ScAgGaSn [Pmmm] by r²SCAN => E_form -0.4 eV atom⁻¹
Tl2ReOCl5 [I4mm] by r²SCAN+rVV10 => E_form -1.2 eV atom⁻¹
CsCaHCl2 [P4/mmm] by r²SCAN+rVV10 => E_form -2.0 eV atom⁻¹
Rb4NaMg3F12 [Im-3m] by r²SCAN => E_form -3.2 eV atom⁻¹
Ti2Rh3In2 intermetallic [R-3m] by r²SCAN => E_form -0.7 eV atom⁻¹
K2Cu3CoF12 [P-1] by r²SCAN+U => E_form -2.2 eV atom⁻¹
LaMgNi intermetallic [P-62m] by r²SCAN => E_form -0.2 eV atom⁻¹
ordered Cs0.25K0.75H [I4/mmm] by r²SCAN+rVV10 => E_form -0.3 eV atom⁻¹